Calculated properties

Calculations on amorphous 89.5SiO2·10.5La2O3 with r2SCAN+rVV10 (remark: a learned potential made the glass) yield a mass density ρ_m of 3.137 g/cm³, a Young's modulus of elasticity of 65.9 GPa, an average number of nearest neighbors per cation of 4.51, a mean bond distance of 1.874 Å and an energy of formation of -3.11 eV atom⁻¹. Calculations on amorphous 37.9Al2O3·35.9CaO·26.2SiO2 with DFT-r2SCAN (remark: a learned potential made the glass) yield a static relative permittivity of 8.67. With r2SCAN+rVV10, we obtain for a-Ga13Te65Se22 (remark: a learned potential made the glass) a mass density ρ_m of 5.409 g/cm³, a Young's modulus of elasticity of 21.3 GPa, a ⟨CN⟩ of 2.58, a mean bond distance of 2.678 Å and an energy of formation of -0.0904 eV atom⁻¹. Calculations on a-As24Se40S36 with r2SCAN with HSE06's shift (remark: a learned potential made the glass; this method failed a lab check: Tauc gap, between like materials) yield a calculated optical gap E_opt from Tauc extrapolation of 1.83 eV. Calculations on amorphous 75SiO2·13.8B2O3·11.2Al2O3 with DFT-r2SCAN (remark: a learned potential made the glass) yield a static relative permittivity of 4.03. With DFT-r2SCAN, we obtain for a-Ge30Te59Se11 (remark: a learned potential made the glass) a static relative permittivity of 23.2. Calculations on a-Ge8As27Te58.5S6.5 with DFT-HSE06 (remark: a learned potential made the glass) yield a calculated bandgap without tail states of 1.40 eV. Calculations on a-Ge40Se52S8 with r2SCAN with HSE06's shift (remark: a learned potential made the glass) yield a n at 1550 nm of 2.803. Calculations on amorphous 62.5SiO2·25Y2O3·12.5CaO with r2SCAN+rVV10 (remark: a learned potential made the glass) yield a mass density ρ_m of 3.679 g/cm³, a Young's modulus of elasticity of 83.1 GPa, an average number of nearest neighbors per cation of 5.28, a mean bond distance of 2.064 Å and an energy of formation of -3.40 eV atom⁻¹. Calculations on a-Si0.79Mg0.21O1.392N0.265 with DFT-r2SCAN (remark: a learned potential made the glass) yield a static relative permittivity of 5.52. Calculations on a-Hf0.61Y0.39O1.268N0.358 with DFT-r2SCAN (remark: a learned potential made the glass) yield a static relative permittivity of 21.4. With DFT-r2SCAN, we obtain for Ni65Co8B6P21 metallic glass (remark: a learned potential made the glass) a mass density ρ_m of 7.846 g/cm³, a ⟨CN⟩ of 11.4, a mean bond distance of 2.425 Å and an energy of formation of -0.287 eV atom⁻¹. With r2SCAN+rVV10, we obtain for a-Si59C41 (2.500 g/cc) (remark: a learned potential made the glass) a Young's modulus of elasticity of 195 GPa, a mean bond distance of 2.011 Å, an energy of formation of 0.260 eV atom⁻¹ and a hydrostatic stress (compression positive) of -8.5 GPa. Calculations on amorphous Si50Ca25Ge25 oxide with r2SCAN+rVV10 (remark: a learned potential made the glass) yield a mass density ρ_m of 3.009 g/cm³, a Young's modulus of elasticity of 63.7 GPa, an average number of nearest neighbors per cation of 4.58, a mean bond distance of 1.912 Å and an energy of formation of -2.74 eV atom⁻¹. With r2SCAN+rVV10, we obtain for amorphous Si51Al38B11 oxynitride with 41% N (remark: a learned potential made the glass) a mass density ρ_m of 2.803 g/cm³, a Young's modulus of elasticity of 154 GPa, an average number of nearest neighbors per cation of 4.00, a mean bond distance of 1.728 Å and an energy of formation of -2.16 eV atom⁻¹. With r2SCAN with HSE06's shift, we obtain for a-As24Sb38Se33S5 (remark: a learned potential made the glass) a n at 1550 nm of 3.837. Calculations on amorphous 52.9ZrO2·19.1Al2O3·16.9Nb2O5·11Y2O3 with r2SCAN with HSE06's shift (remark: a learned potential made the glass) yield a calculated optical gap E_opt from Tauc extrapolation of 4.53 eV and a n at 633 nm of 2.077. With r2SCAN with HSE06's shift, we obtain for amorphous 22Al2O3·30.5BaO·30.5ZnO·17.1SiO2 (remark: a learned potential made the glass) a calculated optical gap E_opt from Tauc extrapolation of 4.16 eV and a n at 633 nm of 1.716. With r2SCAN+rVV10, we obtain for amorphous 58.6SiO2·26.4SrO·12.1Al2O3·2.9B2O3 (remark: a learned potential made the glass) a mean bond distance of 1.982 Å and an energy of formation of -3.11 eV atom⁻¹. Calculations on a-Ge35Sb26Se39 with DFT-r2SCAN (remark: a learned potential made the glass) yield a static relative permittivity of 28.2. Calculations on amorphous 36.4Al2O3·45HfO2·18.6La2O3 with r2SCAN with HSE06's shift (remark: a learned potential made the glass) yield a calculated optical gap E_opt from Tauc extrapolation of 5.77 eV and a n at 633 nm of 1.909. With r2SCAN+rVV10, we obtain for amorphous 43.5Nb2O5·47.3ZrO2·9.2Ta2O5 (remark: a learned potential made the glass) a mass density ρ_m of 5.046 g/cm³, a Young's modulus of elasticity of 80.8 GPa, an average number of nearest neighbors per cation of 5.88, a mean bond distance of 2.022 Å and an energy of formation of -3.09 eV atom⁻¹. With r2SCAN+rVV10, we obtain for amorphous 86.9In2O3·13.1HfO2 (remark: a learned potential made the glass) a mass density ρ_m of 7.128 g/cm³, a Young's modulus of elasticity of 115 GPa, an average number of nearest neighbors per cation of 5.65, a mean bond distance of 2.159 Å and an energy of formation of -1.94 eV atom⁻¹. With r2SCAN+rVV10, we obtain for amorphous 33.6B2O3·23K2O·36.1SiO2·7.4Al2O3 (remark: a learned potential made the glass) a mean bond distance of 2.111 Å and an energy of formation of -2.68 eV atom⁻¹.